r²SCAN gives CaDy16HfSe7S20 (space group #8) an average volume per atom of 27.1 Å³ per atom.
r2SCAN+rVV10 predicts that Be2NOF5 (space group #19) has an average volume per atom of 12.6 Å³ per atom.
r2SCAN+rVV10 gives InSiSe3 (space group #148) a formation energy from the elements of -0.62 eV atom⁻¹.
r2SCAN+rVV10 gives the (211) surface of LaInSe2 (space group Amm2) a surface energy of 0.73 J/m^2.